Calculated properties

formula	symmetry	case	functional	remark	energy change ΔE on forming the pair from isolated defects [eV]
Mg5PbGe6O18	P1	close pair	DFT-r2SCAN	doubtful: the reference from which the result counts may be unsound	-1.239
orthorhombic V7ZrC4S4	#36	two widely spaced dopants	MACE-MPA-0 (machine-learned potential)	-	-0.145
Ta7BiGa4C4	P-3m1	far pair	DFT-HSE06	doubtful: it includes the strain energy of another functional's geometry	-0.290
triclinic AuZn4P7	#1	middle pair	DFT-r2SCAN	doubtful: the reference from which the result counts may be unsound	-0.455
tetragonal Zn7NaO8	#115	two widely spaced dopants	r2SCAN+D3(BJ)-ATM	doubtful	0.204
triclinic Ga8As5SeSb2	#1	two solute atoms near each other	DFT-PBEsol	doubtful: the reference from which the result counts may be unsound	0.207
Sc3Ru3ZnGa8	R3m	close pair	DFT-PBEsol	doubtful: the reference from which the result counts may be unsound	0.108
V7SiAl4C4	P-3m1	middle pair	DFT-HSE06	doubtful: it includes the strain energy of another functional's geometry	0.582
Zr2Rh25	Immm	close pair	PET-OMat-S (machine-learned potential)	-	0.288
monoclinic SbSe11Cl6	#8	two widely spaced dopants	r2SCAN+D3(BJ)	doubtful: the reference from which the result counts may be unsound	-1.365
Mg2Cd4Zn2PTe7	Cm	far pair	DFT-HSE06	doubtful: it includes the strain energy of another functional's geometry	0.049
Mg9AlPd4Cu2	Cm	middle pair	DFT-HSE06	doubtful: it includes the strain energy of another functional's geometry	0.009
Ti13Mo13Si2C24	P1	far pair	HISS	doubtful: it includes the strain energy of another functional's geometry	-1.612
triclinic Si27PC4	#1	middle pair	MACE-MPA-0 (machine-learned potential)	-	0.174
orthorhombic In7MgAu4	#71	two solute atoms near each other	TM	doubtful: it includes the strain energy of another functional's geometry	0.113
trigonal Mo7CuN8	#156	two solute atoms near each other	vdW-DF3-opt1	doubtful: it includes the strain energy of another functional's geometry	-0.347
monoclinic SnIn7Rh2Ca2	#8	two widely spaced dopants	PET-OMAD-S (machine-learned potential)	doubtful: the cell, or its vacuum, may be too small for this result	-0.052
triclinic Be13AsTe12	#1	two widely spaced dopants	HSE06+D3(BJ)	doubtful: it includes the strain energy of another functional's geometry	-0.072
monoclinic V2WO5N	#8	middle pair	DFT-HSE06	doubtful: it includes the strain energy of another functional's geometry	-0.531
Ga12Al4AsN13P2	Pm	close pair	PET-MAD-S 1.6 (machine-learned potential)	-	-0.874
NbSi7N8O4	P1	close pair	BEEF-vdW	doubtful: it includes the strain energy of another functional's geometry	-1.069
triclinic In7CdP4As3Sb	#1	middle pair	MACE-MPA-0 (machine-learned potential)	doubtful: the cells may differ in a second way, such as a distortion that only some of them made, so their differences needn't come from the stated change	0.323
orthorhombic Nb2Si25C27	#44	two solute atoms near each other	DFT-PBEsol	-	-0.462
monoclinic Zn6Hg2SeS7	#6	two widely spaced dopants	Stillinger-Weber (force field)	-	-0.012